1. Ga3FeO6 (space group R3): PBEsol maximum spin magnetic moment on a single atom 3.980 μB
2. Nb2CrFe (space group P4/mmm): PBEsol lattice parameter along the a axis 3.044 Å, c 6.050 Å, ρ 8.701 g/cm^3, mean NN distance 2.629 Å, shortest interatomic distance d_min 2.628 Å
3. TiReFeCo (space group P4mm): LDA lattice parameter along the a axis 2.944 Å, c 5.651 Å
4. zinc-blende AlAs (space group F-43m), neutral As vacancy, 32-atom cell: r2SCAN theoretical largest gap near E_F 1.310 eV, theoretical gap between the highest occupied and lowest unoccupied levels 0.000 eV [experiment: undoped AlAs (F-43m): band gap 2.16 eV (298 K)]
5. In3GaAl2N6 (space group P3m1), neutral vacancy on the nitrogen sublattice (next to 4 Al), 36-atom supercell, referenced to the pure elements: PBEsol (remark: doubtful: it includes the strain energy of another functional's geometry) defect formation energy 4.57 eV
6. Ba2CaOsO6 (space group Fm-3m), (110) surface, 11.9 Å film: revPBE work function φ 3.11 eV
7. TaNbCN(11-20) slab (space group R3m), d_slab = 4.7 Å: MACE-MPA-0 (machine-learned potential) surface formation energy 2.51 J m-2
8. ZrSiC2 (space group P63mc): PET-OMAD-S (machine-learned potential) V/N 13.2 Å³ per atom
9. AlVC2(11-20) slab (space group R3m), d_slab = 8.1 Å: PBEsol mean NN distance 1.868 Å, extent of the slab's atomic coordinates along the surface normal 6.568 Å, shortest interatomic distance d_min 1.769 Å
10. Sr4CuCoN4(100) slab (space group C2/m), d_slab = 12.4 Å: MACE-MPA-0 (machine-learned potential) surface formation energy 0.58 J m-2
11. GeSi4C (space group P3m1), As substituting for Ge, under -2% of biaxial strain in the (0001) plane (on the ordered crystal's own axes), 1 in 4: PBEsol lattice parameter along the a axis 3.540 Å, c 9.128 Å, mean dopant–neighbour distance over the 4 closest atoms 2.342 Å, relative change in volume per atom -0.261 %
12. Sb2SSeTe, sheet: PBEsol (remark: doubtful) electron affinity (EA) 4.97 eV
13. VNiSi(110) slab (space group F-43m), d_slab = 7.8 Å: PBE density of states within about 0.2 eV of the Fermi energy 0.611 states/eV per atom
14. ordered AlP0.5As0.5(11-20) slab (space group P3m1), d_slab = 9.9 Å: PBE electron affinity (EA) 3.89 eV
15. B20 ruthenium monosilicide: LDA lattice parameter along the a axis 4.664 Å, ρ 8.457 g/cm^3, mean NN distance 2.365 Å, shortest interatomic distance d_min 2.365 Å [experiment: a = 4.7 Å (cubic, T^4), density 8.3 g/cm³ (cubic, T^4)]
16. TiMoS4 (space group P-6m2), phosphorus on the sulfur site (next to 3 Mo), 1/16 substitution: PBE+D3(BJ) lattice parameter along the a axis 3.232 Å, c 11.64 Å, mean dopant–neighbour distance over the 3 closest atoms 2.426 Å, relative change in volume per atom -0.957 %
17. MoC (space group F-43m), (110) surface, 4.9 Å film: PBE density of states within about 0.2 eV of the Fermi energy 0.378 states/eV per atom
18. L12 Fe3Pd(111) slab, d_slab = 4.3 Å: PBE mean NN distance 2.478 Å, extent of the slab's atomic coordinates along the surface normal 2.482 Å, shortest interatomic distance d_min 2.418 Å
19. IrCu2Al3(010) slab (space group Cmmm), d_slab = 12.5 Å: PET-OMat-S (machine-learned potential) surface formation energy 1.11 J m-2
20. tetragonal lead(II) oxide, sheet, number of layers: 4: rev-vdW-DF2 mean NN distance 2.339 Å, z_max − z_min of the atomic positions 17.91 Å, mean interlayer spacing ⟨d⟩ 5.167 Å
21. dizirconium silicide (space group I4/mcm): PBE (remark: doubtful: it includes the strain energy of another functional's geometry) heat of formation -0.78 eV atom⁻¹ [experiment: formation enthalpy -0.72 eV/atom (298 K)]
22. zinc silicon nitride (space group P3m1): optB88-vdW incompressibility 159 GPa
23. α-PbO2-type titanium dioxide(010) slab, d_slab = 10.9 Å: LDA mean NN distance 1.836 Å, extent of the slab's atomic coordinates along the surface normal 9.690 Å, shortest interatomic distance d_min 1.790 Å
24. L12 LaPb3(111) slab, d_slab = 11.5 Å: revPBE work function φ 3.14 eV
25. alpha-cristobalite-like carbon dioxide(001) slab, d_slab = 5.6 Å: PBEsol mean NN distance 1.308 Å, extent of the slab's atomic coordinates along the surface normal 5.513 Å, shortest interatomic distance d_min 1.186 Å
26. AlTaTe4 (space group P2/m), sheet, 1 layer: PBE+D3(BJ) heat of formation -0.13 eV atom⁻¹
27. ordered MgSn0.5Si0.5N2(100) slab (space group I-4), d_slab = 11.8 Å: PBEsol ionisation energy 5.27 eV
28. K2MgZnF6 (space group Fm-3m): LDA CBM effective mass 0.50 m_e
29. fcc Ir (space group Fm-3m), (001) surface, 9.6 Å film: PBEsol density of states within about 0.2 eV of the Fermi energy 1.015 states/eV per atom
30. Sn2GeSiO8 (space group I-4): LAK theoretical electronic band gap 2.70 eV
31. TiRuNiAl (space group P4mm): LDA (remark: doubtful: it includes the strain energy of another functional's geometry) heat of formation -0.65 eV atom⁻¹
32. AlInGa4As6(010) slab (space group Cm), d_slab = 12.2 Å: LDA ionisation energy 5.14 eV